Calculated properties

Formula	System	Method	Remark	Binding energy offset of the zirconium 3d5/2 photoemission peak from the substrate's own peak [eV]
hydroxylated monoclinic ZrO2 (-111) facet with 4.5 μ-OH groups per nm²	Zr atom (in C6H18N3O3Zr; bonded to 3 N, and to 2 O of the surface) of the adsorbed product of the step O-Zr(NMe2)3* + O3 → O-Zr(NMe2)2(NMeCH2-OOOH)* (earlier: Zr(NMe2)4 binds at O-H and loses NMe2 as HNMe2), surface coverage 0.75 nm⁻²	PBEsol ΔSCF on r²SCAN+rVV10 geometries	its lab check passed, but had no case like this; the product may have lower forms; less sure for a transition metal in a compound	-0.66